Computed values

Q: What does r2SCAN+rVV10 give for monoclinic Sn₂Cu₅Ag (space group #6)?
A: The electronic DOS in a window of about ±0.4 eV centered on the Fermi energy is 0.245 states/eV per atom.

Q: What does PBE give for M-type lutetium tantalate (space group #15) (under 5 GPa pressure)?
A: The enthalpy difference with respect to the P4̄m2 structure is -170.6 meV/atom.

Q: What does r²SCAN give for monoclinic Sn₂TiZrTe₈ (space group #10)?
A: The computed VBM–CBM gap is 0.00 eV.

Task: estimate the PBE result for orthorhombic MnBa₃Si₃ (space group #64).
Answer: heat of formation -0.18 eV/atom